First-principles data

InSbSTe2, sheet; LDA (remark: doubtful); electron affinity 5.62 eV
Ga1 Li1 S1 Se1, two-dimensional crystal; BLYP (remark: doubtful); electron affinity 5.04 eV
Ge2PBr, sheet, -1% biaxial strain in its plane; PBEsol; electron affinity 4.23 eV
tungsten diselenide (WSe$_{2}$), two-dimensional crystal; PBEsol; electron affinity 3.49 eV
indium monoselenide (InSe), two-dimensional crystal; r2SCAN+rVV10; electron affinity 3.58 eV
GaSnSbS4, sheet; r²SCAN (remark: doubtful); electron affinity 4.60 eV
germanium diiodide (GeI$_{2}$), two-dimensional crystal, in the unit cell of SnI$_{2}$; PBE; electron affinity 4.50 eV
ordered W$_{0.5}$Mo$_{0.5}$S$_{1.5}$Se$_{0.5}$, two-dimensional crystal; LDA (remark: doubtful); electron affinity 4.46 eV
F1 N1 Pb1 Sn1, two-dimensional crystal, biaxial in-plane strain ε = -2.4%; PBE; electron affinity 5.04 eV
germanium monosulfide (GeS), two-dimensional crystal; PBEsol; electron affinity 3.29 eV
ordered W$_{0.5}$Mo$_{0.5}$Te$_{2}$, two-dimensional crystal; r²SCAN; electron affinity 3.84 eV
gallium triiodide (GaI$_{3}$), two-dimensional crystal, in the unit cell of InI$_{3}$; PBEsol; electron affinity 4.58 eV